Crystal & Symmetry & Functional & Result \\
\hline
Co₂As₂O₅ & P1̄ & r²SCAN+U & elastic stiffness constant C11 130 GPa; elastic stiffness constant C12 34.2 GPa; elastic stiffness constant C13 38.8 GPa; elastic stiffness constant C22 73.9 GPa; elastic stiffness constant C23 22.1 GPa; elastic stiffness constant C33 81.8 GPa \\
Y3Rh2Ga4 & C2/m & r²SCAN & elastic stiffness constant C11 149 GPa; elastic stiffness constant C12 83.8 GPa; elastic stiffness constant C13 51.9 GPa; elastic stiffness constant C22 140 GPa; elastic stiffness constant C23 86.9 GPa; elastic stiffness constant C33 131 GPa \\
C₂₂H₂₆N₄O₄ & P1̄ & r²SCAN+rVV10 & elastic stiffness constant C44 4.9 GPa; elastic stiffness constant C55 20.3 GPa; elastic stiffness constant C66 3.4 GPa; elastic stiffness constant C14 2.3 GPa; elastic stiffness constant C15 -10.7 GPa; elastic stiffness constant C16 -2.8 GPa \\
La₂₁Mn₈Si₇C₁₂ & Fm3̄m & r²SCAN & elastic stiffness constant C11 115 GPa; elastic stiffness constant C12 42.2 GPa; elastic stiffness constant C44 43.8 GPa \\
Rb₂Be(SO₄)₂·2H₂O & P2₁/c & r²SCAN & elastic stiffness constant C11 51.2 GPa; elastic stiffness constant C12 24.3 GPa; elastic stiffness constant C13 12.1 GPa; elastic stiffness constant C22 52.1 GPa; elastic stiffness constant C23 12.6 GPa; elastic stiffness constant C33 54.7 GPa \\
Ti₆MnSn₂ & P6̄2m & r²SCAN & elastic stiffness constant C11 181 GPa; elastic stiffness constant C12 93.5 GPa; elastic stiffness constant C13 71.2 GPa; elastic stiffness constant C33 177 GPa; elastic stiffness constant C44 75.9 GPa \\
CoV₃(PO₄)₆ & P1 & r²SCAN+U & elastic stiffness constant C24 -7.2 GPa; elastic stiffness constant C25 -3.4 GPa; elastic stiffness constant C26 0.7 GPa; elastic stiffness constant C34 0.9 GPa; elastic stiffness constant C35 -1.0 GPa; elastic stiffness constant C36 -0.6 GPa \\
La₃Pd₅ & P6̄2m & r²SCAN & elastic stiffness constant C11 125 GPa; elastic stiffness constant C12 78.6 GPa; elastic stiffness constant C13 69.0 GPa; elastic stiffness constant C33 130 GPa; elastic stiffness constant C44 25.1 GPa \\
HfNbSb & Pnma & r²SCAN & elastic stiffness constant C11 238 GPa; elastic stiffness constant C12 131 GPa; elastic stiffness constant C13 87.7 GPa; elastic stiffness constant C22 189 GPa; elastic stiffness constant C23 104 GPa; elastic stiffness constant C33 266 GPa \\
ZrSnS4 & Pmn21 & r²SCAN+rVV10 & elastic stiffness constant C44 7.4 GPa; elastic stiffness constant C55 8.3 GPa; elastic stiffness constant C66 38.8 GPa \\
Ag₂Mn₃(P₂O₇)₂ & P1̄ & r²SCAN+U & elastic stiffness constant C24 2.2 GPa; elastic stiffness constant C25 3.4 GPa; elastic stiffness constant C26 7.4 GPa; elastic stiffness constant C34 -2.2 GPa; elastic stiffness constant C35 2.7 GPa; elastic stiffness constant C36 -6.5 GPa \\
GaNbO₄ & C2/m & r²SCAN & elastic stiffness constant C44 56.0 GPa; elastic stiffness constant C55 57.8 GPa; elastic stiffness constant C66 58.1 GPa; elastic stiffness constant C15 -2.9 GPa; elastic stiffness constant C25 -9.1 GPa; elastic stiffness constant C35 3.4 GPa \\